First-principles data

Q: What does BEEF-vdW give for TaNbW6 in Amm2 (remark: doubtful: it includes the strain energy of another functional's geometry)?
A: The energy difference ΔE with respect to the P4/mmm ordered configuration is 0.107 meV/atom.

Q: What does rMS-RPBEl give for Sc2AsSb in Fd-3m (remark: doubtful: it includes the strain energy of another functional's geometry)?
A: The energy difference ΔE with respect to the P4/mmm ordered configuration is -47.88 meV/atom.

Q: What does vdW-DF-C09 give for Pb3CdS4 in P4/mmm (ordered P4mm structure) (remark: doubtful: it includes the strain energy of another functional's geometry)?
A: The energy difference ΔE with respect to the P4/mmm ordered configuration is -0.030 meV/atom.

Q: What does PET-OMat-S (machine-learned potential) give for TaPd9Ga2 in I4/mmm (I4/mmm-type order, 56% pairs of dissimilar atoms)?
A: The energy difference ΔE with respect to the P4/mmm ordered configuration is 10.27 meV/atom.

Q: What does PET-MAD-S 1.6 (machine-learned potential) give for Ti3W2Rh in I4/mmm (I4/mmm-type order, 56% pairs of dissimilar atoms)?
A: The energy difference ΔE with respect to the P4/mmm ordered configuration is 21.89 meV/atom.

Task: estimate the vdW-DF2 result for Cr2Pt9Cu in I4/mmm (I4/mmm-type order, 67% pairs of dissimilar atoms) (remark: doubtful: it includes the strain energy of another functional's geometry).
Answer: energy difference ΔE with respect to the P4/mmm ordered configuration 2.546 meV/atom

Q: What does SCAN give for Ti4Mn3Fe in I4/mmm (I4/mmm order with 50% unlike pairs) (remark: doubtful: it includes the strain energy of another functional's geometry)?
A: The energy difference ΔE with respect to the P4/mmm ordered configuration is -0.270 meV/atom.

Q: What does r²SCAN-L give for NbRu4Al3 in I4/mmm (remark: doubtful: it includes the strain energy of another functional's geometry)?
A: The energy difference ΔE with respect to the P4/mmm ordered configuration is 20.46 meV/atom.